Crystal & Space group & Method & Volume [Å3/atom] \\
\hline
HfTiOs2 & P4/mmm & DFT (r2SCAN) & 16 \\